r2SCAN gives an O atom (bonded to 1 Ga and 3 Zn; to 1 Ga and 2 Zn without the defect; 3.78 Å from the defect) at interstitial H (charge -1; as a hydroxyl; nearest metals Zn at 2.5 Å, In at 2.9 Å, Ga at 3.3 Å, Ga at 3.4 Å and Zn at 3.6 Å) in underdense amorphous InGaZnO₄ of density 4.75 g/cm³ (remark: such values missed their lab check; a learned potential made the glass; it may ionize in a larger cell; metals trap two of the electrons, and in HSE06 such forms are almost never as stable as charge +1) an oxygen-17 quadrupolar coupling C_Q of -3.21 MHz and an electric field gradient asymmetry parameter of 0.39.